DFT results

According to HSEsol, In4AlAs5 (Cm) has a calculated electronic band gap of 0.77 eV.